Bi2Mo3O12 (P21/c): calculated and measured properties

Band gap
- calculated, r2SCANh, on the r2SCAN structure: 3.58 eV
- calculated, r2SCAN+rVV10, corrected for spin-orbit coupling: 2.60 eV
- calculated, GLLB-SC, on the r2SCAN structure: 4.03 eV
- calculated, DFT (r2SCAN): 2.90 eV
- calculated, B3LYP, on the r2SCAN structure: 4.08 eV
- calculated, r2SCAN+rVV10: 2.75 eV
- calculated, DFT-LDA: 2.25 eV
- calculated, DFT (PBEsol): 2.43 eV
- calculated, revPBE: 3.29 eV
- calculated, HISS, on the r2SCAN structure: 4.18 eV
- calculated, hybrid DFT (HSE06): 3.69 eV
- calculated, PBE0: 4.71 eV
- calculated, G0W0 from r2SCAN, on the r2SCAN structure: 4.18 eV
- calculated, mBJ, on the r2SCAN structure: 3.13 eV
- lab: 2.88 eV

Static dielectric constant
- calculated, DFT-LDA: 26.4
- calculated, DFT (r2SCAN): 25.3
- calculated, r2SCAN+D4: 25.4
- calculated, hybrid DFT (HSE06): 21.2
- calculated, r2SCANh: 23.8
- calculated, HSEsol: 23.5
- calculated, PBE0: 21.3
- calculated, PBE+U: 26
- calculated, B3LYP: 21.3
- calculated, r2SCAN+rVV10: 25.7
- calculated, DFT (PBEsol): 27
- lab: 19 (ceramic, at microwave frequency)

Density
- calculated, DFT (r2SCAN): 6.21 g/cm³
- calculated, hybrid DFT (HSE06): 6.03 g/cm³
- calculated, r2SCAN+rVV10: 6.37 g/cm³
- lab: 5.95 g/cm³
- lab: 5.99 g/cm³ (α, monoclinic, pycnometry)
- lab: 6.07 g/cm³ (288 K)